Simulation summary

When neutral N in an interstitial position (N_i) in Ga2MnMo3C2 (P3m1, #156) (32 atoms per supercell) is calculated with DFT-HSE06, the electronic DOS in a window of about ±0.4 eV centered on the Fermi energy is 0.360 states/eV per atom, the DOS spin polarization near E_F is 6.31 %, the net spin magnetisation per cell is 10.59 μ_B and the maximum local spin moment is 3.458 μ_B.